Within HLE17, Cu2HgSiS2Se2 in C2 is found to have a calculated maximum bandgap in the neighbourhood of the Fermi energy of 0.859 eV and a calculated ε(lowest unoccupied) − ε(highest occupied) of 0.859 eV. Within MACE-MPA-0 (machine-learned potential), YNi2Ge in P63/mmc (remark: without LO-TO splitting) is found to have a highest-frequency Γ mode without LO–TO splitting of 241 cm-1. HgSbAs in P3m1 was studied in r²SCAN, where its cell parameter a equals 3.991 Å, its lattice constant c equals 5.963 Å, its density ρ equals 8.019 g/cm3, its average nearest-neighbour interatomic distance equals 2.873 Å and its shortest interatomic distance d_min equals 2.731 Å. Within PBEsol, a neutral vacancy on the Pd sublattice (VPd) (8-fold site) in Ti3Pd4 in R-3 (28-atom cell, Ti-rich) is found to have a formation energy E_f of 0.57 eV. Within HISS, the (001) surface of Rh8Co in I4/mmm (7.5 Å film) (remark: not the ground state) is found to have a density of states within about 0.2 eV of the Fermi energy of 0.362 states/eV per atom, a DOS spin polarization near EF of -26.58 % and a highest spin magnetic moment among all atomic sites of 2.539 μB. Within rev-vdW-DF2, a neutral C antisite on the N site (CN) in TiNb3C2N2 in I4/mmm (32-atom cell, from the pure elements) (remark: doubtful: it includes the strain energy of another functional's geometry) is found to have a formation energy E_f of 1.30 eV. Within r²SCAN, the (11-20) surface of MnCu3Al6 in P3m1 (4.1 Å film) (remark: doubtful) is found to have a density of states within about 0.2 eV of the Fermi energy of 0.359 states/eV per atom. The (100) surface of LaCuCoP2 in I-4m2 (3.9 Å film) was studied in HSEsol (remark: doubtful: it includes the strain energy of another functional's geometry), where its surface energy γ equals 1.25 J/m2. Ta2CSb2 in R-3m was studied in MS-B86bl (remark: doubtful: it includes the strain energy of another functional's geometry), where its E_f equals -0.32 eV atom⁻¹. Ru2PtNi in R3m was studied in SevenNet-0 (machine-learned potential), where its lowest zone-center optical phonon frequency (negative if imaginary) equals 45.21 cm-1. Within PBEsol, the (100) surface of CoCu5Al in I4mm (3.9 Å film) is found to have a density of states within about 0.2 eV of the Fermi energy of 0.586 states/eV per atom, a DOS spin polarization near EF of -15.95 % and a highest spin magnetic moment among all atomic sites of 1.849 μB. Within PBEsol, Au4Ag3Cd2 in C2/m is found to have a cell volume per atom of 17.3 Å3/atom. NbMoSe2Te2 in P-6m2 was studied in r²SCAN+rVV10, where its cell parameter a equals 3.502 Å and its lattice constant c equals 13.48 Å. The (110) surface of ScNi5Al4 in P4/mmm (6.1 Å film) was studied in SG4, where its electron work function equals 4.31 eV. Within r²SCAN+D3(BJ), the (110) surface of HfZr2CN2 in I4/mmm (6.9 Å film) is found to have a density of states within about 0.2 eV of the Fermi energy of 0.210 states/eV per atom. Within HSE06, ZrMoN2 in P31m is found to have a calculated maximum bandgap in the neighbourhood of the Fermi energy of 0.334 eV and a calculated ε(lowest unoccupied) − ε(highest occupied) of 0.334 eV. Within r²SCAN, ZrTiCo2Ge2 in Pmn21 is found to have an E_f of -0.62 eV atom⁻¹. Within HSE06, a neutral Sb antisite on the As site (SbAs) in Al6PAsSb4 in P1 (48-atom cell, from the pure elements) (remark: doubtful: it includes the strain energy of another functional's geometry) is found to have a formation energy E_f of 0.65 eV. Within PBEsol, Mg2SnZnO4 in Pm is found to have a bulk modulus B0 of 91 GPa. Within r²SCAN+rVV10, Ge-site P (PGe) (site 14 of 14) in SnGe7 in Pm (7.14% P) is found to have a density of states within about 0.4 eV of the Fermi energy of 0.181 states/eV per atom. Within r²SCAN, the (10-11) surface of hexagonal La2O3 in P-3m1 (8.9 Å film) is found to have an EA of 0.73 eV. As measured, La2O3 (P-3m1) has an electron affinity of 1.9 eV. Se-site S (SSe) in Pb5Se2Te3 in Immm (1 in 6) was studied in HSE06, where its calculated maximum bandgap in the neighbourhood of the Fermi energy equals 0.904 eV and its calculated ε(lowest unoccupied) − ε(highest occupied) equals 0.904 eV. Within HSE06, H substituting for O (5-fold site) in BaAl2O4 in P6322 (1 in 24) is found to have a calculated maximum bandgap in the neighbourhood of the Fermi energy of 4.379 eV, a calculated ε(lowest unoccupied) − ε(highest occupied) of 0.762 eV, a M_tot per cell of 1 μB and a highest spin magnetic moment among all atomic sites of 0.028 μB. When undoped BaAl2O4 (P63) is measured, the band gap is 5.8 eV (approximate). Within PBEsol+SOC, U-site Nb (NbU) in UPd2Ga in Pnma (25% Nb) is found to have a density of states within about 0.4 eV of the Fermi energy of 1.415 states/eV per atom, a M_tot per cell of 5.042 μB, a highest spin magnetic moment among all atomic sites of 1.630 μB and a magnitude of the largest atomic orbital magnetic moment of 2.495 μB. The (100) surface of CrGeO4 in I41md (9.3 Å film) was studied in r²SCAN+rVV10, where its electron work function equals 6.22 eV. Within PBEsol, a neutral Y vacancy in CaYPd6 in P4/mmm (32-atom cell) is found to have a density of states within about 0.4 eV of the Fermi energy of 0.832 states/eV per atom. Hf substituting for Y in YZr4Ru5 in P4/mmm (1 in 4) was studied in r²SCAN, where its density of states within about 0.4 eV of the Fermi energy equals 0.271 states/eV per atom. The (100) surface of LaRu2Si2N in I4/mmm (8.1 Å film) was studied in r²SCAN, where its electron work function equals 4.26 eV. Zn-site Cu (CuZn) (14-fold site) in Ir4Zn3Si in I4/mmm (1 in 12) was studied in HSE06, where its density of states within about 0.4 eV of the Fermi energy equals 0.229 states/eV per atom. Within HSE06+D3(BJ), Hf4SSeTe6 in Pm (remark: doubtful: the result may have an error that comes from the set-up or the analysis) is found to have a calculated ε(lowest unoccupied) − ε(highest occupied) of 0.000 eV. Within optB88-vdW, Rh-site Pd (PdRh) (next to 12 Rh) in YRh7 in Fm-3m (1 in 28) (remark: doubtful: it includes the strain energy of another functional's geometry) is found to have a substitution energy of 0.26 eV. The (101) surface of HfTi2Si2 in P4/mbm (10.5 Å film) was studied in PET-OMat-S (machine-learned potential), where its surface energy γ equals 2.26 J/m2.